First-principles data

formula & symmetry & method & vibrational free energy (50 K) [meV/atom] & vibrational free energy (100 K) [meV/atom] & vibrational free energy (200 K) [meV/atom] & vibrational free energy (298 K) [meV/atom] & vibrational free energy (600 K) [meV/atom] & vibrational free energy (1000 K) [meV/atom] \\
\hline
SrSnS$_{2}$ & P2$_{1}$/c, No. 14 & r2SCAN+rVV10 & 28 & 24 & 2 & -30 & -173 & -421 \\